First-principles data

## ScInSb2 (P63/mmc, #194)
r²SCAN+rVV10 results
formation enthalpy: -0.4 eV per atom

## Co2NiAl2 (I4mm)
GGA-PBEsol results
formation enthalpy: -0.4 eV per atom